We ran SOGGA11 on neutral interstitial P (Pᵢ) in tetragonal Y₂RuNi₃P₄ [No. 115] (cell size N_atoms = 30) and found that its density of states within about 0.4 eV of the Fermi level is 0.435 states/eV per atom.

When trigonal Sr₃MnNi₂O₉ [No. 164] is calculated with vdW-DF2 (remark: doubtful: it includes the strain energy of another functional's geometry), the energy of mixing from SrNiO3 and SrMnO3 in the Pm-3m structure is -8.069 meV/atom.

When a neutral Rh-on-Ga antisite (RhGa) (8-fold site) in rhombohedral CrRh₄Ga₃ [No. 166] (cell size N_atoms = 32) is calculated with r²SCAN, the density of states within about 0.4 eV of the Fermi level is 0.533 states/eV per atom, the spin polarisation near the Fermi level is 42.88 %, the net spin moment of the cell is 15.83 μB and the largest spin moment on one atom is 3.121 μB.

We ran LDA on the (100) facet of tetragonal Mg₂Pd [No. 140] (6.3 Å slab) (remark: doubtful: it includes the strain energy of another functional's geometry) and found that its surface energy is 1.3 J/m².

We ran r2SCAN-L on the (110) facet of cubic TiPdNiSn [No. 216] (11.0 Å slab) and found that its density of states within about 0.2 eV of the Fermi level is 0.890 states/eV per atom.

When the (100) surface of LaAuZn2In [I-4m2] (6.5 Å film) is calculated with PBEsol, the surface energy is 1.1 J/m².

We ran HSE06 on a neutral Al vacancy (site 4 of 4) in GaAl4B3N8 [Cm] (32-atom cell) and found that its mean outward shift of the defect site's first shell of neighbours is 0.048 Å and its largest shift of a host atom is 0.116 Å.

We ran HSE06 on monoclinic Mg₂Al₃GaTe₈ [No. 5] and found that its electron effective mass is 0.45 electron masses.

We ran r2SCAN+rVV10 on the (110) facet of tetragonal Co₂PtNi₂Al₅ [No. 123] (6.0 Å slab) and found that its surface energy is 2.2 J/m².

We ran r2SCAN+D4 on a sheet of Ga2SeS [Cm] (1 layer) (remark: doubtful) and found that its electron affinity is 3.5 eV.

We ran HSE06 on Ti substituting for Ga (TiGa) (site 3 of 3) in orthorhombic Ga₃AlNAs₃ [No. 25] (1 out of 12) and found that its substitution energy is -1.9 eV.

When monoclinic Mg₄Ru₂IrAu [No. 12] is calculated with r²SCAN (remark: doubtful: the average over energy may be far from the value at the Fermi level itself, and can even change the other way), the density of states within about 0.4 eV of the Fermi level is 0.878 states/eV per atom.